{"compound": "As1 Bi1 Ga1 In1", "space_group": "P3m1", "method": "TASK", "N(E) within ~0.4 eV of EF [states/eV per atom]": 0.051}
{"compound": "Pb1 Si5 Sn2", "space_group": "Cmm2", "method": "PET-OMAD-S (machine-learned potential)", "remark": "metallic, and in good metals electrons carry most of the heat; the lattice part leaves out scattering by electrons, so may be too high", "lowest zone-center optical phonon frequency (negative if imaginary) [cm⁻¹]": 42.67, "mean phonon thermal conductivity κph at a temperature of 300 K [W/mK]": 11.79, "average κL at room temperature (isotopically pure) [W/mK]": 12.21}
{"compound": "Ir7 V1", "space_group": "Fm-3m", "method": "PBEsol", "calculated energy gap [eV]": 0.00}
{"compound": "Ag2 Ga1 S1 Se3 Tl1", "space_group": "P1", "method": "r²SCAN", "remark": "doubtful: the gap is so narrow that the bands may be inverted", "hole conductivity effective mass (directional harmonic mean) [m0]": 0.130}
{"compound": "NiPt3Al8", "space_group": "Pm-3m", "method": "EAM (force field)", "maximum zone-centre vibrational frequency of the computational cell [cm⁻¹]": 311.9, "mixing energy relative to PtAl2 and NiAl2 in the Fm-3m structure [meV/atom]": 7.475}
{"compound": "Cu4 Pt1 Zn2", "space_group": "I4/mmm", "method": "PBEsol", "N(E) within ~0.2 eV of EF [states/eV per atom]": 0.202, "isotropic shear modulus μ (Hill approximation) [GPa]": 65.82, "VRH-averaged elastic modulus E [GPa]": 172.1, "elastic stiffness coefficient c11 [GPa]": 266.4, "elastic stiffness coefficient c12 [GPa]": 76.01, "elastic stiffness coefficient c13 [GPa]": 110.3}
{"compound": "YCuOS", "space_group": "R-3m", "method": "PBEsol", "remark": "doubtful", "electron band mass [m0]": 0.94}
{"compound": "Al1 Te1", "space_group": "Fm-3m", "method": "LDA", "remark": "doubtful: it includes the strain energy of another functional's geometry", "E − E(R3m) [meV/atom]": 78.80}